Calculated properties

With B3LYP-D4/C-PCM with no outer waters, we obtain for [Sc(SO4)2(H2O)4]- (solvent: water) (pentagonal bipyramidal, singlet, ligand bound by 3 sulfuryl O; ligand, in any protonation state: sulfate) a shortest bond length from Sc to the ligand's sulfuryl O of 2.048 Å, a longest bond length from Sc to the ligand's sulfuryl O of 2.168 Å, a shortest scandium–water bond length of 2.193 Å and a Sc–H2O bond length (max) of 2.257 Å.